First-principles data

Within r2SCAN, Ti2TaNbSe8 (Cm) (remark: doubtful: it includes the strain energy of another functional's geometry) is found to have a TiNbSe$_{4}$–TiTaSe$_{4}$ mixing energy (C2/m endmembers as reference) of -1.044 meV per atom.